crystal  space group  theory  result
Cu<sub>5</sub>Rh<sub>4</sub>  I4/mmm  r2SCAN  states at the Fermi level per eV per atom of its element (Rh 4d) 1.83; states at the Fermi level per eV per atom of its element (Cu 3d) 0.33
Co<sub>2</sub>PSn  Pmmn  r2SCAN  mean Bader charge (Co) -0.04 e; mean Bader charge (Sn) 0.45 e; mean Bader charge (P) -0.36 e